DFT results

PBEsol run on cobalt manganese phosphide CoMnP2 [Pmn2_1, No. 31] finished: formation energy = -0.77 eV/atom
WC run on Mg2In4SbAs [Cc] finished: formation energy = -0.11 eV/atom
PET-MAD-S 1.6 (machine-learned potential) run on Cd3ZnS2Te2 [Cmm2] finished: formation energy = -0.68 eV/atom
PBE run on lead calcium ruthenium oxide PbCaRu2O6 [I-42m, No. 121] finished: formation energy = -1.37 eV/atom
PET-OMAD-S (machine-learned potential) run on AuInTe2 [R3m] finished: formation energy = -0.12 eV/atom
PET-MAD-S 1.6+D3(BJ) (machine-learned potential) run on W2S3Se [Cm, No. 8] finished: formation energy = -0.92 eV/atom
PBEsol run on HfZrO4 [Pc] finished: formation energy = -3.56 eV/atom
PBE run on calcium titanium niobium oxide Ca2TiNbO6 [P4/mmm, No. 123] finished: formation energy = -2.96 eV/atom